formula, symmetry, theory, enthalpy of formation [eV/atom]
Ru2CoNi, "P-6m2, #187", PET-OMat-S (machine-learned potential), 0.1